Computed values

formula; symmetry; functional; ρ_calc [g cm⁻³]; average nearest-neighbor distance [Å]; unit cell dimension a [Å]; b lattice parameter [Å]; unit-cell edge length c [Å]; minimum pair distance r_min around Ru sites [Å]
Ru3Ir; Pmm2; r²SCAN; 15.06; 2.652; 2.710; 4.287; 4.702; 2.649